First-principles data

Formula; Functional; Remark; Result
interface between crystalline Ti3Nb and HfO2, interfacial oxygen 7 nm⁻²; r2SCAN with HSE06 band edges; "a learned potential made the glass; doubtful"; p-SBH 4.176 eV
GaN–Er0.6Nb0.4O1.9 interface; r2SCAN with hybrid band edges; "a learned potential made the glass; 4f levels left out"; valence-edge offset (barrier for holes) 1.068 eV
interface between crystalline Rh and Al2O3, interfacial oxygen 4.5 nm⁻²; r2SCAN with HSE06 band edges; "a learned potential made the glass; doubtful"; p-SBH 2.663 eV
interface between CaSc and HfO2; r2SCAN with HSE06 band edges; "a learned potential made the glass; doubtful"; p-SBH 4.554 eV
interface between crystalline TaZrC2 and Al2O3; r2SCAN with HSE06 band edges; "a learned potential made the glass; doubtful"; p-SBH 4.291 eV
Ti3In on amorphous HfSiO4; r2SCAN with HSE06 band edges; "a learned potential made the glass; doubtful"; p-SBH 4.762 eV
interface between Bi3Sc and Al2O3; r2SCAN with HSE06 band edges; "a learned potential made the glass; doubtful"; p-SBH 4.306 eV
interface between Sr3Nb and SiO2; r2SCAN with HSE06 band edges; "a learned potential made the glass; doubtful"; p-SBH 6.466 eV
GaN–HfSrO3 interface; r2SCAN with hybrid band edges; a learned potential made the glass; valence-edge offset (barrier for holes) 0.778 eV
4H-SiC–HfTiO4 interface; r2SCAN with hybrid band edges; a learned potential made the glass; valence-edge offset (barrier for holes) 1.997 eV
HfN (100) on a Bi4Si3O12 (100) substrate; r2SCAN+rVV10 with HSE06 band edges; this method failed a lab check: a barrier's change between two metals on one substrate; p-SBH 2.91 eV
interface between largely disordered La3Cu and Al2O3, interfacial oxygen 4.5 nm⁻²; r2SCAN with HSE06 band edges; "a learned potential made the glass; doubtful"; p-SBH 5.284 eV
crystalline Hf3VC4 on amorphous ZrO2; r2SCAN with HSE06 band edges; "a learned potential made the glass; doubtful"; p-SBH 3.638 eV
interface between Ni3Be and HfSiO4; r2SCAN with HSE06 band edges; "a learned potential made the glass; doubtful"; p-SBH 4.295 eV
interface between crystalline AlMo and ZrO2, interfacial oxygen 2 nm⁻²; r2SCAN with HSE06 band edges; "a learned potential made the glass; doubtful"; p-SBH 4.217 eV
crystalline Ti3HfN4 on amorphous HfSiO4 with 2 O/nm² between them; r2SCAN with HSE06 band edges; "a learned potential made the glass; doubtful"; p-SBH 3.817 eV
interface between Ta3Ru and ZrO2; r2SCAN with HSE06 band edges; "a learned potential made the glass; doubtful"; p-SBH 3.904 eV
crystalline RuW on amorphous Al2O3 with 4.5 O/nm² between them; r2SCAN with HSE06 band edges; "a learned potential made the glass; doubtful"; p-SBH 3.674 eV
4H-SiC–Zn0.6Al0.4O0.73N0.31 interface; r2SCAN with hybrid band edges; a learned potential made the glass; valence-edge offset (barrier for holes) 1.279 eV
interface between IrW and ZrO2; r2SCAN with HSE06 band edges; "a learned potential made the glass; doubtful"; p-SBH 3.574 eV
Sr3Ru on amorphous HfO2; r2SCAN with HSE06 band edges; "a learned potential made the glass; doubtful"; p-SBH 4.659 eV
interface between crystalline NbTiC2 and Al2O3, interfacial oxygen 7 nm⁻²; r2SCAN with HSE06 band edges; "a learned potential made the glass; doubtful"; p-SBH 4.125 eV
amorphous Si0.7Ga0.3O1.13N0.48 on 4H-SiC; r2SCAN with hybrid band edges; a learned potential made the glass; valence-edge offset (barrier for holes) 1.649 eV
interface between crystalline Ta3Mo and HfO2, interfacial oxygen 4.5 nm⁻²; r2SCAN with HSE06 band edges; "a learned potential made the glass; doubtful"; p-SBH 3.981 eV
GaN–B0.5Hf0.5O1.07N0.46 interface; r2SCAN with hybrid band edges; a learned potential made the glass; valence-edge offset (barrier for holes) 0.238 eV
GaN–Be0.7Zr0.3O1.3 interface; r2SCAN with hybrid band edges; a learned potential made the glass; valence-edge offset (barrier for holes) 1.488 eV
GaN–Dy2Zn2O5 interface; r2SCAN with hybrid band edges; "a learned potential made the glass; 4f levels left out"; valence-edge offset (barrier for holes) 1.002 eV
largely disordered Tl on amorphous HfO2; r2SCAN with HSE06 band edges; "a learned potential made the glass; doubtful"; p-SBH 4.049 eV
interface between largely disordered Zn3Pt and ZrO2, interfacial oxygen 2 nm⁻²; r2SCAN with HSE06 band edges; "a learned potential made the glass; doubtful"; p-SBH 3.652 eV
GaN–TixSn1−xO2 (x = 0.6) interface; r2SCAN with hybrid band edges; a learned potential made the glass; valence-edge offset (barrier for holes) 1.175 eV
GaN–Lu2O3 interface; r2SCAN with hybrid band edges; a learned potential made the glass; valence-edge offset (barrier for holes) 1.10 eV
interface between CdTi and ZrO2; r2SCAN with HSE06 band edges; "a learned potential made the glass; doubtful"; p-SBH 4.176 eV